Calculated properties

Formula, Symmetry, System, Functional, Remark, Net p spin on the atom (in its PAW sphere) [electrons]
monoclinic ZrO2, P21/c, "N on O's site, charge 0, spin 1/2, on the O site with 3 Zr at a mean 2.09 Å, about C1 symmetry, nucleus: O with 4 Zr at 2.16 to 2.27 Å, 2.99 Å from the atom with the most spin, mean of 2 alike", HSE06, this charge is never the stable one, 0.010
alpha-quartz O2Si, P3_221, "complex of F at an interstitial site and a substitutional P impurity at the Si site, charge +1, spin 1/2, about C1 symmetry, nucleus: O with 2 Si at 1.60 to 1.61 Å, 2.58 Å from the atom with the most spin", HSE06, "HSE06, which gave the structure, may spread the hole too far", 0.026
N2OSi2, Cmc2_1, "Si vacancy, charge -3, spin 1/2, about C1 symmetry, nucleus: O with 2 Si at 1.61 to 1.67 Å, 2.73 Å from the atom with the most spin", HSE06, -, 0.007
beta-N4Si3, P6_3/m, "substitutional Pt impurity at the Si site, charge +1, spin 1/2, about Cs symmetry, nucleus: N with 2 Si at 1.74 Å and 1 Pt at 1.84 Å, 1.84 Å from the atom with the most spin", HSE06, -, 0.060
wurtzite OZn, P6_3mc, "Zn vacancy, charge -1, spin 1/2, about Cs symmetry, nucleus: O with 3 Zn at 2.00 to 2.01 Å, with the most spin", HSE06, -, 0.677
tetragonal rutile O2Sn, -, "substitutional Ga impurity at the Sn site, charge +1, spin 1, about C2v symmetry, nucleus: O with 1 Ga at 1.98 Å and 2 Sn at 2.09 Å, 2.8 Å from the atom with the most spin, mean of 2 alike", HSE06, -, 0.043
θ-Al2O3, C2/m, "substitutional F impurity at the O site, charge 0, spin 1/2, on the O site with 3 Al at a mean 1.79 Å, about Cs symmetry, nucleus: O with 3 Al at 1.76 to 1.87 Å, 3.05 Å from the atom with the most spin", HSE06, this charge is never the stable one, 0.015
monoclinic HfO2, -, "substitutional Fe impurity at the Hf site, charge -1, spin 5/2, about C1 symmetry, nucleus: O with 3 Hf at 2.13 to 2.24 Å and 1 Fe at 2.17 Å, 2.17 Å from the atom with the most spin", HSE06, -, 0.056
beta-Ga2O3, -, "complex of H at an interstitial site and a substitutional N impurity at the O site, charge +1, spin 1/2, on the O site with 3 Ga at a mean 1.87 Å, about C1 symmetry, nucleus: N with 3 Ga at 1.87 to 1.96 Å, part of the defect and with the most spin", HSE06, this charge is never the stable one, 0.575
GaInO4Zn, P2/m, "N at an interstitial site, Ga and Zn ordered in rows, charge +1, spin 1, about Cs symmetry, nucleus: O with 1 Ga at 1.93 Å and 3 In at 2.19 to 2.23 Å, 2.66 Å from the atom with the most spin", HSE06, this charge is never the stable one, 0.031
zircon-type HfO4Si, -, "antisite Si on the Hf sublattice, charge +2, spin 1, about C1 symmetry, nucleus: O with 1 Si at 1.72 Å and 1 Hf at 2.38 Å, with the most spin", HSE06, "a lower, rearranged state exists", 0.694
rock-salt MgO, -, "O self-interstitial, charge +1, spin 1/2, about C2h symmetry, nucleus: O with 6 Mg at 2.10 to 2.13 Å, 2.58 Å from the atom with the most spin, mean of 4 alike", HSE06, -, 0.030
bixbyite In2O3, Ia-3, "Ru on In's site, charge +2, spin 3/2, on the In site with 6 O at a mean 2.18 Å, about S6 symmetry, nucleus: O with 1 Ru at 1.96 Å and 3 In at 2.24 to 2.33 Å, 1.96 Å from the atom with the most spin, mean of 6 alike", HSE06, -, 0.064
ordered Hf0.5Zr0.5O2, Pc, "complex of the O vacancy and a substitutional Al impurity at the Hf site, polar orthorhombic phase, Hf and Zr in alternate (001) planes, charge 0, spin 1/2, on the O site with 2 Hf and 2 Zr at a mean 2.19 Å, about C1 symmetry, nucleus: O with 2 Hf at 2.14 to 2.21 Å and 2 Zr at 2.14 to 2.26 Å, 2.21 Å from the atom with the most spin", HSE06, -, 0.011
wurtzite GaN, P6_3mc, "N self-interstitial, charge 0, spin 1/2, about Cs symmetry, nucleus: N with 1 N at 1.34 Å and 2 Ga at 1.89 Å, part of the defect, 1.34 Å from the atom with the most spin", HSE06, -, 0.137
wurtzite AlN, P63mc, "vacancy of Al, charge 0, spin 3/2, about C3v symmetry, nucleus: N with 3 Al at 1.86 Å, 3.36 Å from the atom with the most spin", HSE06, -, 0.363